Computed values

CsRb2AgF4 [Imm2] by DFT (LDA) (remark: doubtful: the cell and its end members may not have kept one structure) -> mixing energy relative to Cs3AgF4 and Rb3AgF4 in the Immm structure 14.13 meV per atom